Simulation summary

AlGa3Sb2Bi2 (Fmm2); MACE-MPA-0 (machine-learned potential); Hill shear modulus: 21.00 GPa; E_VRH: 54.93 GPa; maximum zone-centre vibrational frequency of the computational cell: 270.1 cm^-1; energy relative to the composition-weighted average of Ga2SbBi and Al2SbBi in their P-4m2 forms: -1.520 meV per atom; Poisson's ratio ν_H in the Hill approximation: 0.308; polycrystalline longitudinal elastic wave velocity v_l: 3.565 km s⁻¹
Y3PdNiCuAl3 (P-6); optB86b-vdW; density of states within about 0.2 eV of the Fermi energy: 0.772 states/eV per atom
MgPd3Co2 (P-3m1); PET-OMat-S (machine-learned potential) (remark: without LO-TO splitting); highest phonon wavenumber at q = 0 (without LO–TO splitting): 302 cm^-1
MgSe (magnesium selenide) (P4_2/mnm), +0.8% equibiaxial strain in (100); GAM; V/N: 28.9 Å3/atom
Mg2Sc2Ni (I4/mmm), +2% biaxial strain in the (001) plane; r2SCAN; V/N: 20.5 Å3/atom
Ni3Sn-type Ni3In, ε = -2.4% along [1-100], all other strain components zero; rev-vdW-DF2; magnetic moment: 0.12 μB/atom
Sc3NiCu2 (Cmmm), +1.5% equibiaxial strain in (001); PBEsol; density of states within about 0.2 eV of the Fermi energy: 0.707 states/eV per atom; strain energy: 3.202 meV per atom; mean in-plane stress (negative in compression): 2.071 GPa
AlInSi2S6 (Cm), +1.2% uniaxial strain parallel to [100]; rVV10; calculated band gap: 1.21 eV
Pt3Mg (Pm-3m); vdW-DF2; min. optical phonon freq. at Γ (imag. as negative): 94.56 cm^-1
Cu3ZnGa2 (P4/mmm), in the Ir3ZnGa2 lattice; PBEsol; calculated band gap: 0.00 eV
LiYAl4 (P-3m1); r2SCAN; crystallographic density D_x: 2.930 g/cm3; mean distance to the closest neighbouring atom: 2.839 angstrom; unit-cell parameter a: 5.510 angstrom; length of lattice vector c: 8.784 angstrom; ⟨d_NN⟩ (Li site, 16-fold coordination): 3.222 angstrom
Rb3KO2 (P-4m2); PBEsol; harmonic mean of the directional hole effective masses: 3.038 m_0; Hill shear modulus: 9.92 GPa; E_VRH: 26.63 GPa; C11: 41.63 GPa; C12: 32.37 GPa